Q: What does HISS give for an S vacancy near the interface of amorphous HfO2 on monolayer MoS2 (distance 1.5 Å from interface 2 into the MoS2 monolayer, site bonded to 3 Mo atoms) (remark: one site in one model; shallow levels aren't counted; a broken-symmetry spin state)?
A: The thermodynamically stable charge state for a Fermi energy at the VBM of single-layer MoS2 is 1 e and the net charge of the most stable defect state when the Fermi level is aligned with the CBM of the MoS2 monolayer is -2 e.

Task: estimate the r²SCAN on r²SCAN+rVV10 geometries result for a surface O atom (bonded to 2 Si; 1.7 Å below the surface's top heavy atom; one of 4 alike) of low-cristobalite SiO2(101) with surface Si–CH3 species at an areal density of 4.9 nm⁻².
Answer: ground-state Bader charge of O -1.62 e and Bader charge of O with the core hole (hole charge included) -0.89 e

Task: estimate the r2SCAN result for an O atom (bonded to 2 Ga and 1 Zn; 3.27 Å from the defect) at interstitial H (charge -1; as H on metal; nearest metals Zn at 1.6 Å, In at 2.2 Å, Ga at 2.2 Å, Ga at 3.3 Å and Zn at 3.6 Å) in amorphous In-Ga-Zn oxide (In:Ga:Zn = 1:2:1) (remark: such values missed their lab check; a learned potential made the glass; usually not the lowest form at this charge; includes a lasting rearrangement of the glass).
Answer: oxygen-17 quadrupolar coupling C_Q 4.00 MHz and ηQ 0.20

Q: What does rev-vdW-DF2 give for Mo(N(CH3)2)4 adsorbed on Mo(110) precovered with 4.6 O per nm² (lateral cell area: 1.75 nm²) (remark: this method missed its lab check on clean surfaces)?
A: The ΔE_ads (negative for stable adsorption) is -3.59 eV.

Task: estimate the r²SCAN+rVV10 result for the reaction NH2* → NH* + H* (decomposition of an adsorbed fragment; the group's H moves to a surface N atom that is three or more bonds from its site, and its N atom bonds to a surface Al atom that is two bonds from its site) at two bonded surface atoms (Al-NH2 and N-H) on otherwise clean AlN(11-20) (lateral cell size 1.07 nm²) (remark: this method missed its lab check on barriers).
Answer: activation energy Ea 1.79 eV and reverse activation energy 0.18 eV

Task: estimate the HSE06-D3(BJ)//r²SCAN+rVV10 result for the reaction AlBr2* + F* + SiBr4(g) → AlBr3* + SiFBr3(g) at a top Al atom (originally bonded to 4 F and 2 O) on amorphous AlOF (a-AlOF) (1.39 nm² supercell with the surface rebuilt) (remark: not checked against measurements; a state may be metastable; one site of one small amorphous model).
Answer: reaction energy of the ligand uptake step 0.33 eV

Q: What does BEEF-vdW + harmonic transition-state theory on rescaled rev-vdW-DF2 geometries and vibrations give for O migration (inward) at Al3Ta(110) (Al termination) (θ_O = 1.4 atoms/nm², lowest surface minimum → lowest subsurface minimum ≤ 2.15 Å deep) (remark: not checked against measurements)?
A: The log₁₀ rate constant (s⁻¹) at 200 °C is -16.2, the log₁₀ rate constant (s⁻¹) at 300 °C is -11.1 and the log₁₀ rate constant (s⁻¹) at 400 °C is -7.5.

Q: What does B2GP-PLYP-D3(BJ)//ωB97X-D3(BJ) give for the gas-phase dissociative ionization e⁻ + ZnCl2(thf) → ZnCl(thf) + Cl⁺ + 2 e⁻ (thf: tetrahydrofuran) (remark: not checked against measurements)?
A: The 0 K thermochemical threshold energy is 17.49 eV.

Task: estimate the ωB97M-V//ωB97X-D3(BJ) result for gaseous InCl3(AsH3) (name: (arsine)trichloroindium).
Answer: contribution of indium 5s atomic orbitals to the molecular orbital holding the excess electron in the dissociated anion 41 %, contribution of chlorine 3p atomic orbitals to the molecular orbital holding the excess electron in the dissociated anion 31 %, contribution of indium 5p atomic orbitals to the molecular orbital holding the excess electron in the dissociated anion 19 %, excess-electron orbital weight outside the occupied shells of the isolated atoms (dissociated anion) 7 % and r_rms of the excess-electron orbital (fragmented anion) 2.2 Å

Q: What does binary-encounter-Bethe (BEB) theory on Hartree-Fock orbitals with an ωB97M-V threshold give for gaseous VO(OMe)2 (name: dimethoxooxovanadium) (remark: not checked against measurements; its ionization threshold is unsure; Hartree-Fock's electronic state may differ from DFT's)?
A: The total electron impact ionisation cross-section at 70 eV is 12.7 Å², the total electron impact ionisation cross-section at 100 eV is 12.9 Å², the total electron impact ionisation cross-section at 200 eV is 11.0 Å², the total electron impact ionisation cross-section at 500 eV is 6.82 Å² and the total electron impact ionisation cross-section at 1000 eV is 4.23 Å².

Q: What does r²SCAN+rVV10 give for a vacancy of O at the 180° domain wall on (010) in polar orthorhombic (Pca21) HfO2 (with the tetragonal pattern kept and the polar layers in register, charge 0, defect at (0.25, 0.75, 0.25) of the non-polar parent's cell, 3-fold O site, one defect per 53 Å² of wall, wall moving with oxygen staying in its cation tetrahedron) (remark: not checked against measurements)?
A: The domain-wall step barrier through the defect, easier direction is 0.116 eV, the barrier to the wall stepping through the defect in the less favorable direction is 0.116 eV, the highest overall energy barrier for domain-wall motion past the defect in the easier direction is 0.334 eV, the ΔE_barrier for the DW to pass the defect, overall, harder direction is 0.334 eV and the energy barrier for moving the defect-free domain wall over the same wall area is 0.264 eV.

Q: What does RPBE on rescaled rev-vdW-DF2 geometries give for Mo_Al in RhAl(110) (Al/Rh-terminated, site depth 2.2 Å) (remark: the same calculation in rev-vdW-DF2 missed its lab check on pure metals)?
A: The substitutional energy of Mo at the Al site (μ_Mo and μ_Al from the pure solids) is 2.80 eV and the segregation energy relative to the equivalent site 4.3 Å below the surface (negative if this site is favored) is -0.57 eV.

Task: estimate the ωB97M-V//ωB97X-D3(BJ) result for the gas-phase dissociation ZrCl3(OMe)⁺ → ZrCl2(OMe)⁺ + Cl (remark: not checked against measurements).
Answer: D(0 K) 1.60 eV

Q: What does r2SCAN give for Al on Ga's site next to interstitial N in wurtzite GaN in P63mc (charge -1)?
A: The atoms-in-molecules (AIM) charge of one nitrogen atom 2.7 Å from the defect's center is -1.77 e, the atoms-in-molecules (AIM) charge of one gallium atom 2.8 Å from the defect's center is 1.63 e, the mean Bader charge per atom for 2 Ga atoms lying 3.0 Å from the defect center is 1.62 e, the mean Bader charge per atom for 2 N atoms lying 3.2 Å from the defect center is -1.61 e, the atoms-in-molecules (AIM) charge of one nitrogen atom 3.3 Å from the defect's center is -1.61 e and the atoms-in-molecules (AIM) charge of one gallium atom 3.3 Å from the defect's center is 1.61 e.

Task: estimate the ωB97X-D3(BJ) result for gaseous HfF3(OH)⁺ (doublet, cation of: trifluoro(hydroxo)hafnium).
Answer: center-to-ligand Hf-F separation 1.862 Å, distance between the hafnium and oxygen atoms 2.266 Å, smallest fluorine–hafnium–fluorine angle 113 degrees, largest angle subtended at Hf by two F atoms 114 degrees, minimum F-Hf-O angle 102 degrees and max. bond angle F-Hf-O 109 degrees

Q: What does B2GP-PLYP-D3(BJ)//ωB97X-D3(BJ) give for the polar dissociation of an isolated SbH2Cl molecule to SbHCl⁺ and H⁻ by electron impact (remark: not checked against measurements)?
A: The 0 K thermochemical threshold energy is 10.53 eV.

Q: What does ωB97X-D3(BJ) give for gaseous In(CH2SiMe3)Cl2⁻ (doublet, anion of: dichloro(trimethylsilylmethyl)indium)?
A: The energy of zero-point vibrations is 3.795 eV.

Q: What does harmonic transition-state theory on r²SCAN+rVV10//rev-vdW-DF2 give for ScHBr2* + H* -> ScBr2* + H2* on Al/Sc-terminated Al3Sc (111) (remark: the same calculation in rev-vdW-DF2 missed its lab check on barriers; the saddle is only one stage's, and another may be higher; DFT didn't follow the whole path)?
A: The log10 of the forward rate constant in s⁻¹ at 200 °C, per site at unit coverages is 3.6, the log10 of the forward rate constant in s⁻¹ at 300 °C, per site at unit coverages is 5.3, the log10 of the forward rate constant in s⁻¹ at 400 °C, per site at unit coverages is 6.5 and the lg(k_rev/s⁻¹) at 300 °C, site-normalised, unit coverages is 10.0.

Q: What does HISS give for F on O's site in amorphous InGaZnO4 (cooled at 3 K/ps) (at an O site originally bonded to In at 2.06 Å, In at 2.09 Å, In at 2.10 Å) (remark: a learned potential made the glass; not checked against measurements; one site in one model)?
A: The (+/-) transition level below the conduction band is -0.05 eV.

Task: estimate the r²SCAN+rVV10 result for Zn/Hf co-substituted wurtzite AlN with cation-site fractions of 16.7% Zn and 16.7% Hf (zero stress, one Al32Zn8Hf8N48 special quasirandom structure (SQS)).
Answer: effective number of nearest neighbors of N 3.8 and average bond length lav of N 1.935 Å

Task: estimate the RPBE//rev-vdW-DF2 result for NH3* + O* → NH2* + OH* on Ir(211) (remark: not checked against measurements).
Answer: reaction energy with each species adsorbed separately -0.26 eV

Task: estimate the LAK ΔSCF on r²SCAN geometries result for an O atom (neighbours In at 2.10 Å (which has 5 O), In at 2.17 Å (5 O), In at 2.27 Å (5 O), In at 2.39 Å (6 O); 2.72 Å from the defect) at an O vacancy (charge 0; the missing O was bonded to 4 In; nearest metals In at 2.0 Å, In at 2.0 Å, In at 2.4 Å, In at 2.7 Å and In at 4.0 Å) in am-In2O3 (remark: not checked against measurements; a learned potential made the glass; it may ionize in a larger cell).
Answer: O 1s core-level shift (CLS) from the mean O binding energy in the pristine film 0.30 eV

Q: What does PBE0-D3(BJ)//ωB97X-D3(BJ) give for the polar dissociation of an isolated HCO molecule to CO⁺ and H⁻ by electron impact (remark: not checked against measurements)?
A: The 0 K thermochemical threshold energy is 14.26 eV.

Q: What does LC-ωPBE-D3(BJ)/SMD//B3LYP-D4 with no outer waters give for the aqueous conversion of [Cu(C3H2O4)(H2O)3] (square pyramidal, doublet, ligand bound by 2 carboxyl O) to [Cu(C3H2O4)(H2O)2] (square planar, doublet, ligand bound by 2 carboxyl O) (balanced by liquid water; ligand, in any protonation state: malonate) (remark: not checked against measurements)?
A: The standard Gibbs energy change (ΔG°, 25 °C) is 1.3 kJ mol⁻¹.

Task: estimate the HSE06-D3//r²SCAN+rVV10 result for atomic O adsorbed on fluorinated MgO(111), with 13.1 bridging F per nm² (surface concentration 1.09E14 cm-2) (remark: not checked against measurements; a bond of the surface opens).
Answer: binding energy to the surface (negative if bound) -0.31 eV and E_ads (vs. ½ O2) 2.41 eV

Q: What does transition-state theory on rev-vdW-DF2//r²SCAN+rVV10 give for bis(cyclopentadienyl)dihydridomolybdenum adsorbed on a full inhibitor layer of bis(dimethylamino)dimethylsilane (bound by SiMe2(NMe2)2 → SiC4H12N* + C2H6N*; 1.3 per nm²) on clean W(110) surface (slab cell with a surface area of 1.48 nm²) (remark: not checked against measurements; with estimated vibrations)?
A: The Arrhenius E_des for intact molecular desorption at 250 °C is 0.48 eV, the log10 of the first-order rate constant for molecular desorption in s⁻¹ at 150 °C is 11.2, the log10 of the first-order rate constant for molecular desorption in s⁻¹ at 250 °C is 12.4 and the log10 of the first-order rate constant for molecular desorption in s⁻¹ at 350 °C is 13.1.

Q: What does ωB97M-V with measured sublimation enthalpies and rev-vdW-DF2's formation energy of the solid give for the reaction CoCp(CO)2(g) + 2 Al(C2H5)3(g) → CoAl(s) + Al(C2H5)2Cp(g) + 2 C2H4(g) + 2 C2H6(g) + 2 CO(g) (remark: this method missed its lab check)?
A: The heat of reaction at 298 K (ΔH) is -1.34 eV.

Task: estimate the r2SCAN result for an O atom (bonded to 1 In and 2 Ga; 3.06 Å from the defect) at an O vacancy holding one H (charge +1; as H on metal; the missing O was bonded to 1 In and 2 Ga; nearest metals Ga at 1.8 Å, Ga at 2.2 Å, In at 2.3 Å, In at 3.2 Å and Ga at 3.2 Å) in a-In-Ga-O (cation ratio In:Ga = 3:1) (remark: such values missed their lab check; a learned potential made the glass; the sign means little, as η is near 1).
Answer: oxygen-17 quadrupolar coupling C_Q -4.24 MHz and ηQ 0.92

Q: What does PBEsol on r²SCAN+rVV10 geometries give for rutile-phase TiO2 containing 1 La and 1 Ta in place of Ti atoms per 8 formula units (lowest-energy config. found, stress = 0, SG P1, ideal rutile axes, a ≤ b) (remark: not checked against measurements; the rutile cell is partly reconstructed)?
A: The avg. Ta Born effective charge (BEC, aa component) is 6.70 e, the average Born effective charge of Ta along the b axis is 6.63 e, the mean tantalum Born dynamical charge along c is 8.98 e, the avg. O Born effective charge (BEC, aa component) is -2.51 e, the average Born effective charge of O along the b axis is -2.54 e and the mean oxygen Born dynamical charge along c is -3.28 e.

Task: estimate the r²SCAN+rVV10 result for free-standing α-Ga2O3 in the corundum structure (R-3c, (0001) slab, thickness = 8 cation layers) (Miller indices referred to a 5.0 × 5.0 × 13.4 Å cell, clean surface) (remark: this method missed its lab check).
Answer: cation interlayer relaxation Δd_1,2 vs. bulk (counted from the surface inward, top and bottom averaged) -20.6 %, cation interlayer relaxation Δd_2,3 vs. bulk (counted from the surface inward, top and bottom averaged) 2.8 %, cation interlayer relaxation Δd_3,4 vs. bulk (counted from the surface inward, top and bottom averaged) 0.8 % and cation interlayer relaxation Δd_4,5 vs. bulk (counted from the surface inward, top and bottom averaged) -0.7 %

Task: estimate the B2GP-PLYP-D3(BJ)//ωB97X-D3(BJ) result for the gas-phase DEA channel Al(allyl) + e⁻ → allyl⁻ + Al (remark: not checked against measurements).
Answer: 0 K thermochemical threshold energy 2.16 eV

Q: What does rev-vdW-DF2 with HSE06 band edges give for a substitutional hydrogen impurity at the nitrogen site in h-BN in P6_3/mmc, no. 194 (μi = μi(pure element) for every species) (remark: not checked against measurements)?
A: The defect formation energy at mid-gap is 6.40 eV and the thermodynamically stable charge state at EF = E_VBM + Eg/2 is 0.00 e.